Simulation summary

orthorhombic Pb₃CdRu₄O₁₄ in Pmna, No. 53
functional: DFT-r2SCAN
modulus of rigidity (G): 85 GPa
tensile modulus: 215 GPa

orthorhombic Zn₈SbO₉F₃ in Imm2, No. 44
functional: DFT-HSE06
volume: 11.4 Å³ per atom

MnSiTe3 in R-3
functional: DFT-r2SCAN
volume: 29.6 Å³ per atom

LiRh2Au2In7 in P-1
functional: DFT-r2SCAN
E_f: -0.31 eV atom⁻¹

orthorhombic yttrium(III) fluoride in Pnma, No. 62
functional: r²SCAN+rVV10
bulk elastic modulus: 132 GPa

cubic gadolinium orthovanadate (GdVO₄) in Ia-3d, No. 230
functional: DFT-r2SCAN
remark: the magnetic order is undecided
magnetic moment: 0.00 Bohr magnetons per atom

Mn5GaB2 in I4/mcm, (001) surface
functional: DFT-r2SCAN
specific surface energy: 1.65 J/m2

Hf2Co in Fd-3m, compare: mixture
functional: PBEsol against the same mixture relaxed again
ΔE vs. competing-phase mixture (PBEsol): -32 meV/atom